{"compound": "gas-phase reaction Si(NMe2)3(hfac) → Si(NMe2)3 + hfac", "system": "hfac: hexafluoroacetylacetonato", "method": "a collision-limit estimate on PBE0-D3(BJ)", "remark": "not checked against measurements", "log₁₀ of the upper-bound high-pressure-limit rate coefficient in s⁻¹ at 200 °C": -27.0, "log₁₀ of the upper-bound high-pressure-limit rate coefficient in s⁻¹ at 300 °C": -18.4, "log₁₀ of the upper-bound high-pressure-limit rate coefficient in s⁻¹ at 400 °C": -12.4}
{"compound": "gas-phase reaction Ti(NMe2)3(NEt2) → Ti(NMe2)3 + NEt2", "method": "a collision-limit estimate on r2SCAN-D4//PBE0-D3(BJ)", "remark": "not checked against measurements", "log₁₀ of the upper-bound high-pressure-limit rate coefficient in s⁻¹ at 200 °C": -15.4, "log₁₀ of the upper-bound high-pressure-limit rate coefficient in s⁻¹ at 300 °C": -9.2, "log₁₀ of the upper-bound high-pressure-limit rate coefficient in s⁻¹ at 400 °C": -4.9}
{"compound": "gas-phase reaction ZnHBr → ZnBr + H", "method": "a collision-limit estimate on r2SCAN-D4//PBE0-D3(BJ)", "remark": "not checked against measurements", "log₁₀ of the upper-bound high-pressure-limit rate coefficient in s⁻¹ at 200 °C": -19.1, "log₁₀ of the upper-bound high-pressure-limit rate coefficient in s⁻¹ at 300 °C": -12.8, "log₁₀ of the upper-bound high-pressure-limit rate coefficient in s⁻¹ at 400 °C": -8.5}
{"compound": "gas-phase reaction TiCl4(SMe2) → TiCl4 + Me2S", "method": "a collision-limit estimate on ωB97M(2)//PBE0-D3(BJ)", "remark": "not checked against measurements", "log₁₀ of the upper-bound high-pressure-limit rate coefficient in s⁻¹ at 200 °C": 12.3}
{"compound": "gas-phase reaction LaCl3(OH2) → LaCl3 + H2O", "method": "a collision-limit estimate on ωB97M-V//PBE0-D3(BJ)", "remark": "not checked against measurements", "log₁₀ of the upper-bound high-pressure-limit rate coefficient in s⁻¹ at 200 °C": 6.1, "log₁₀ of the upper-bound high-pressure-limit rate coefficient in s⁻¹ at 300 °C": 7.9, "log₁₀ of the upper-bound high-pressure-limit rate coefficient in s⁻¹ at 400 °C": 9.2}
{"compound": "gas-phase reaction [Al(OSiMe3)3]2 → 2 Al(OSiMe3)3", "method": "a collision-limit estimate on r2SCAN-D4//PBE0-D3(BJ)", "remark": "not checked against measurements", "log₁₀ of the upper-bound high-pressure-limit rate coefficient in s⁻¹ at 200 °C": -10.9, "log₁₀ of the upper-bound high-pressure-limit rate coefficient in s⁻¹ at 300 °C": -5.1, "log₁₀ of the upper-bound high-pressure-limit rate coefficient in s⁻¹ at 400 °C": -1.1}
{"compound": "the gas-phase reaction SnH3Br → SnH2Br + H", "method": "a collision-limit estimate on r2SCAN-D4//PBE0-D3(BJ)", "remark": "not checked against measurements", "log₁₀ of the upper-bound high-pressure-limit rate coefficient in s⁻¹ at 200 °C": -15.5, "log₁₀ of the upper-bound high-pressure-limit rate coefficient in s⁻¹ at 300 °C": -9.8, "log₁₀ of the upper-bound high-pressure-limit rate coefficient in s⁻¹ at 400 °C": -5.8}
{"compound": "gas-phase reaction Sc(SiMe3)Cl2 → ScCl2 + SiMe3", "method": "a collision-limit estimate on CCSD(T)//PBE0-D3(BJ)", "remark": "not checked against measurements", "log₁₀ of the upper-bound high-pressure-limit rate coefficient in s⁻¹ at 200 °C": -7.0, "log₁₀ of the upper-bound high-pressure-limit rate coefficient in s⁻¹ at 300 °C": -2.6, "log₁₀ of the upper-bound high-pressure-limit rate coefficient in s⁻¹ at 400 °C": 0.5}
{"compound": "gas-phase reaction SiF3(hfac) → SiF3 + hfac", "system": "hfac: hexafluoroacetylacetonato", "method": "a collision-limit estimate on PBE0-D3(BJ)", "remark": "not checked against measurements", "log₁₀ of the upper-bound high-pressure-limit rate coefficient in s⁻¹ at 200 °C": -27.2, "log₁₀ of the upper-bound high-pressure-limit rate coefficient in s⁻¹ at 300 °C": -18.8, "log₁₀ of the upper-bound high-pressure-limit rate coefficient in s⁻¹ at 400 °C": -12.9}
{"compound": "gas-phase reaction NbF5(NHMe2) → NbF5 + HNMe2", "method": "a collision-limit estimate on CCSD(T)//PBE0-D3(BJ)", "remark": "not checked against measurements", "log₁₀ of the upper-bound high-pressure-limit rate coefficient in s⁻¹ at 200 °C": 2.6, "log₁₀ of the upper-bound high-pressure-limit rate coefficient in s⁻¹ at 300 °C": 5.3, "log₁₀ of the upper-bound high-pressure-limit rate coefficient in s⁻¹ at 400 °C": 7.2}
{"compound": "gas-phase reaction TeH(SiMe3) → TeH + SiMe3", "method": "a collision-limit estimate on r2SCAN-D4//PBE0-D3(BJ)", "remark": "not checked against measurements; spin-orbit coupling is treated only roughly", "log₁₀ of the upper-bound high-pressure-limit rate coefficient in s⁻¹ at 200 °C": -12.6, "log₁₀ of the upper-bound high-pressure-limit rate coefficient in s⁻¹ at 300 °C": -7.4, "log₁₀ of the upper-bound high-pressure-limit rate coefficient in s⁻¹ at 400 °C": -3.8}
{"compound": "gas-phase reaction ZrCl4(PH3) → ZrCl4 + PH3", "method": "a collision-limit estimate on CCSD(T)//PBE0-D3(BJ)", "remark": "not checked against measurements; at the collision or kT/h limit", "log₁₀ of the upper-bound high-pressure-limit rate coefficient in s⁻¹ at 300 °C": 13.1}
{"compound": "gas-phase reaction TaMe → Ta + Me", "method": "a collision-limit estimate on ωB97M(2)//PBE0-D3(BJ)", "remark": "not checked against measurements; spin-orbit coupling is treated only roughly", "log₁₀ of the upper-bound high-pressure-limit rate coefficient in s⁻¹ at 200 °C": -8.5, "log₁₀ of the upper-bound high-pressure-limit rate coefficient in s⁻¹ at 300 °C": -4.3, "log₁₀ of the upper-bound high-pressure-limit rate coefficient in s⁻¹ at 400 °C": -1.4}
{"compound": "gas-phase reaction Se(OEt)2 → Se(OEt) + OEt", "method": "a collision-limit estimate on ωB97M-V//PBE0-D3(BJ)", "remark": "not checked against measurements", "log₁₀ of the upper-bound high-pressure-limit rate coefficient in s⁻¹ at 200 °C": -5.6, "log₁₀ of the upper-bound high-pressure-limit rate coefficient in s⁻¹ at 300 °C": -1.1, "log₁₀ of the upper-bound high-pressure-limit rate coefficient in s⁻¹ at 400 °C": 2.1}
{"compound": "gas-phase reaction WCl4(OiPr)2 → WCl3(OiPr)2 + Cl", "method": "a collision-limit estimate on PBE0-D3(BJ)", "remark": "not checked against measurements; the functionals disagree widely", "log₁₀ of the upper-bound high-pressure-limit rate coefficient in s⁻¹ at 200 °C": -10.4, "log₁₀ of the upper-bound high-pressure-limit rate coefficient in s⁻¹ at 300 °C": -5.5, "log₁₀ of the upper-bound high-pressure-limit rate coefficient in s⁻¹ at 400 °C": -2.0}
{"compound": "the gas-phase reaction SeCl(NCO) → SeCl + NCO", "method": "a collision-limit estimate on r2SCAN-D4//PBE0-D3(BJ)", "remark": "not checked against measurements", "log₁₀ of the upper-bound high-pressure-limit rate coefficient in s⁻¹ at 200 °C": -9.2, "log₁₀ of the upper-bound high-pressure-limit rate coefficient in s⁻¹ at 300 °C": -4.6, "log₁₀ of the upper-bound high-pressure-limit rate coefficient in s⁻¹ at 400 °C": -1.4}